First-principles data

- orthorhombic TiNiGeSi (space group Pmn2_1, no. 31): r²SCAN N(E) within ~0.2 eV of EF 0.285 states/eV per atom
- trigonal Sn2Se3Te (space group P3m1, no. 156): r²SCAN N(E) within ~0.2 eV of EF 0.490 states/eV per atom
- EuTiO3 (space group Pm-3m), at 12 GPa: SCAN (remark: doubtful) N(E) within ~0.2 eV of EF 0.539 states/eV per atom, spin polarization P close to the Fermi level 72.84 %
- Cu5Co3 (space group P-6m2): PBEsol N(E) within ~0.2 eV of EF 1.239 states/eV per atom, spin polarization P close to the Fermi level -74.82 %, maximum atom-resolved spin moment 1.660 Bohr magnetons
- tetragonal Cu2ZnSnO4 (space group P4mm, no. 99), at 1 gigapascals: r2SCAN+D3(BJ) N(E) within ~0.2 eV of EF 0.249 states/eV per atom
- ZrHf2C2N (space group P3m1): PBEsol N(E) within ~0.2 eV of EF 0.168 states/eV per atom, ħω_p (directional average) 5.366 eV, free-carrier plasma energy in the ab plane 5.759 eV, c-axis unscreened plasma energy 4.479 eV, product of resistivity and electron mean free path, averaged over directions 15.36 10⁻¹⁶ Ω m², ρ0λ within the basal plane 13.34 10⁻¹⁶ Ω m²
- ScMoN3 (space group P4mm): SCAN (remark: doubtful) N(E) within ~0.2 eV of EF 0.034 states/eV per atom
- monoclinic V2H (space group C2/m, no. 12): AM05 N(E) within ~0.2 eV of EF 0.738 states/eV per atom, average Fermi velocity 3.296 10⁵ m/s